{"formula": "gas-phase proton-transfer reaction Nb(OH)2F3 + H2O → Nb(OH)3F2 + HF", "xc": "PBE0-D3(BJ)//ωB97X-D3(BJ)", "remark": "the same calculation in ωB97M-V missed its lab check on activation energies; the saddle lies below the separated products; a lower saddle may exist", "enthalpy of the singlet transition state relative to the separated reactants at 298 K [kJ/mol]": 5.6}
{"formula": "ligand redistribution AlH(CH3)2(g) + GeH4(g) → AlH2(CH3)(g) + GeH3CH3(g)", "xc": "r²SCAN-D4//ωB97X-D3(BJ)", "remark": "not checked against measurements", "enthalpy of the singlet transition state relative to the separated reactants at 298 K [kJ/mol]": 98.2}
{"formula": "gas-phase abstraction Pt(CH3)2(cod) + NH2 → Pt(CH2)(CH3)(cod) + NH3", "case": "cod: 1,5-cyclooctadiene", "xc": "PW6B95-D3(BJ)//ωB97X-D3(BJ)", "remark": "the same calculation in ωB97M-V missed its lab check on activation energies", "298 K activation enthalpy for the doublet channel measured from the separated-reactant asymptote [kJ/mol]": 9.8}
{"formula": "the gas-phase protolysis Ga(CH3)3 + (CH3)3CNH2 → Ga((CH3)3CNH)(CH3)2 + CH4", "xc": "PBE0-D3(BJ)//ωB97X-D3(BJ)", "remark": "the same calculation in ωB97M-V missed its lab check on activation energies", "enthalpy of the singlet transition state relative to the separated reactants at 298 K [kJ/mol]": 49.3}
{"formula": "gas-phase ligand exchange Cu(dmap)2 + BCl3 → Cu(dmap)Cl + BCl2OCH(CH2N(CH3)2)(CH3)", "case": "dmap: 1-dimethylamino-2-propoxide", "xc": "PBE0-D3(BJ)//ωB97X-D3(BJ)", "remark": "not checked against measurements; the saddle lies below the separated products", "298 K activation enthalpy for the doublet channel measured from the separated-reactant asymptote [kJ/mol]": -144.7}
{"formula": "the gas-phase ligand exchange SiH3N(CH3)2 + BBr3 → SiH2BrN(CH3)2 + BHBr2", "xc": "PW6B95-D3(BJ)//ωB97X-D3(BJ)", "remark": "not checked against measurements", "enthalpy of the singlet transition state relative to the separated reactants at 298 K [kJ/mol]": 14.7}
{"formula": "oxidative addition reaction IrCl3 + Si2H6 → Ir(SiH3)2Cl3 in the gas phase", "xc": "r²SCAN-D4//ωB97X-D3(BJ)", "remark": "the same calculation in ωB97M-V missed its lab check on activation energies; strong spin-orbit coupling is left out", "activation enthalpy ΔH‡ at 298 K for the triplet pathway from isolated reactants [kJ/mol]": -135.9}
{"formula": "gas-phase proton-transfer reaction WCl6 + HBr → WBrCl5 + HCl", "xc": "ωB97M-V//ωB97X-D3(BJ)", "remark": "this method missed its lab check on activation energies", "enthalpy of the singlet transition state relative to the separated reactants at 298 K [kJ/mol]": 110.5}
{"formula": "the gas-phase ligand exchange Rh(Me-amd)(CO)2 + GeH4 → RhH(CO)2 + GeH3N(C(CH3)(NCH3))(CH3)", "case": "Me-amd: N,N'-dimethylacetamidinate", "xc": "ωB97M-V//ωB97X-D3(BJ)", "remark": "not checked against measurements; the saddle lies below the separated products", "enthalpy of the singlet transition state relative to the separated reactants at 298 K [kJ/mol]": 56.4}
{"formula": "gas-phase abstraction Rh(EtCp)(cod) + OH → Rh(cyclo[CH2CH2CHCHCH2CHCHCH])(EtCp) + H2O", "case": "cod: 1,5-cyclooctadiene", "xc": "PW6B95-D3(BJ)//ωB97X-D3(BJ)", "remark": "the same calculation in ωB97M-V missed its lab check on activation energies", "298 K activation enthalpy for the doublet channel measured from the separated-reactant asymptote [kJ/mol]": -10.2}